Computed values

Within DFT-PBEsol, orthorhombic K2OsO2Br3Cl (Fmm2) (remark: doubtful) is found to have an effective mass of electrons of 0.84 mₑ.
tetragonal YGaP2 (P-4m2) was studied in PET-MAD-S 1.6 (machine-learned potential), where its wavenumber of the lowest-lying optical phonon at the Brillouin zone centre (negative if imaginary) equals 71.35 cm⁻¹.
rhombohedral Rb2AuI (R3m) was studied in PET-OMat-S (machine-learned potential), where its wavenumber of the lowest-lying optical phonon at the Brillouin zone centre (negative if imaginary) equals 35.22 cm⁻¹.
Within rVV10, orthorhombic Co4AlIn2Ge (Pmmm) is found to have a magnetic moment of 0.24 μB/atom.